Computed values

compound & system & functional & remark & result \\
\hline
orthorhombic GePd & - & rSCAN & doubtful: it includes the strain energy of another functional's geometry & enthalpy of formation -0.42 eV/atom \\
SSeSi & atomically thin sheet & LDA+SOC & doubtful & IP 5.99 eV \\